Calculated properties

Al1 V3 (P4/mmm) by GGA-PBEsol → density of states within about 0.2 eV of the Fermi energy 0.728 states/eV per atom, average vF 2.830 10⁵ m/s, GH 77.40 GPa, aggregate Young's modulus Y (VRH) 201.2 GPa, elastic constant C11 280.4 GPa, elastic constant C12 115.9 GPa
NiAs-type BaO (P63/mmc), -2.4% biaxial strain in the (11-20) plane by HSE → cell volume per atom 19.9 Å^3/atom